| compound | symmetry | case | method | remark | formation energy [eV] |
|---|---|---|---|---|---|
| CsK2Cu3Sb2 | R-3m | neutral Cs vacancy, 32-atom cell, from the pure elements | optB88-vdW | doubtful: it includes the strain energy of another functional's geometry | 2.04 |
| LiNbTe2 | P63/mmc | neutral Nb-on-Te antisite, 32-atom cell, from the pure elements | GGA-PBEsol | - | 4.90 |
| Co5Ag3 | P2/m | neutral C interstitial, 32-atom cell, Ag-rich | GGA-PBEsol | - | 1.12 |
| Al4GaBP6 | No. 1 | Al(P)⁰ (site 4 of 6), 24-atom cell, from the pure elements | PET-OMat-S+D3(BJ) (machine-learned potential) | - | 4.01 |